First-principles data

| Compound | Functional | Remark | Reaction energy (each species adsorbed separately) [eV] |
|---|---|---|---|
| elementary step CpH* → (Cp)* + H* on the Al termination of Al3Ta(110) | optB88-vdW//rev-vdW-DF2 | not checked against measurements | -0.12 |